DFT results

With r2SCAN, we obtain for ZrAuZn2 (space group #63) a C44 of 43.2 GPa, a C55 of 70.9 GPa and a C66 of 27.9 GPa. Calculations on MgZr2Al (space group #123) with r2SCAN yield a formation energy per atom of -0.24 eV/atom.